compound, symmetry, system, method, remark, result, experimental value
HgAu2GeTe4, I-42m, uniaxial [100] strain of +1%, PET-MAD-S 1.6 (machine-learned potential), -, minimum optical phonon frequency ω_min at the Γ point (imaginary modes negative) 10.79 1/cm, -
LiFeF6, R-3, -, r²SCAN, -, atomic volume 11.2 Å³/atom, -
Sr2SiO4, I4/mmm, -, PBEsol, -, atomic volume 11.9 Å³/atom, -
KRbCl2, Fm-3m, -, PET-MAD-S 1.6 (machine-learned potential), -, polycrystalline longitudinal sound velocity 3.395 km s⁻¹; transverse sound velocity vt of the polycrystalline aggregate 1.800 km s⁻¹; Debye characteristic temperature from elastic data 195.8 K, "K0.5Rb0.5Cl (alloy, rock salt, Fm-3m): longitudinal speed of sound 3.393 km/s (300 K, Hill average from single-crystal constants, resonance), transverse speed of sound 1.851 km/s (300 K, Hill average from single-crystal constants, resonance), Debye temperature 191 K (300 K, from elastic constants, Hill average from single-crystal constants, resonance)"
Ni3WB4, Cm, -, r²SCAN, -, density 9.586 g/cm^3; mean nearest-neighbour (NN) spacing 1.977 angstrom; a-axis length 6.115 angstrom; length of lattice vector b 5.948 angstrom; length of lattice vector c 4.144 angstrom; β (conventional cell) 112.1 deg, -
Mg3HgSe4, P-43m, +0.8% biaxial strain in the (111) plane, TASK, -, calculated direct band gap 2.502 eV, -
PdTe2, P-3m1, -2% uniaxial strain along [11-20], r²SCAN, without LO-TO splitting, highest-frequency Γ mode without LO–TO splitting 182 1/cm, -
CsClF6, R-3m, uniaxial [11-20] strain of +1%, PBEsol, without LO-TO splitting, highest-frequency Γ mode without LO–TO splitting 604 1/cm, -
NbScO4, Cmc2_1, biaxially strained by +2.4% in the (001) plane, HSEsol, -, minimum optical phonon frequency ω_min at the Γ point (imaginary modes negative) -53.76 1/cm, -
MgTiPdIn, F-43m, -, LDA, -, calculated bandgap energy 0.00 eV, -
CoAl2, P4/mmm, -, RPA@r²SCAN, -, ΔEf -0.37 eV atom⁻¹, -
Y2GaScInN5, Cm, -, PET-MAD-S 1.6 (machine-learned potential), without LO-TO splitting, highest-frequency Γ mode without LO–TO splitting 638 1/cm, -
NiCoZrSi2, I-4m2, -, SevenNet-0 (machine-learned potential), -, atomic volume 13.7 Å³/atom, -
Cu2CdSiSe2Te2, C2, -, MGGAC, -, me* 0.17 m_0, -
HfPtS2Se2, Cm, on the lattice of TiPtS2Se2, rev-vdW-DF2, -, "mean nearest-neighbour (NN) spacing 2.463 angstrom; ⟨dNN⟩ (Hf site, 6-fold coordination) 2.579 angstrom", -
Zn5SSe3Te, R3m, -, r²SCAN, -, minimum optical phonon frequency ω_min at the Γ point (imaginary modes negative) 35.22 1/cm, -